[MS1] BaCF (No. 12), As_C center, 1 in 8: net spin moment of the cell = 1 μB, largest spin moment on one atom = 0.227 μB
[vdW-DF] Sc5NO5 (No. 12), neutral V_Sc center (site 1 of 3), 33-atom cell, from the pure elements (remark: doubtful: it includes the strain energy of another functional's geometry): formation energy = 1.7 eV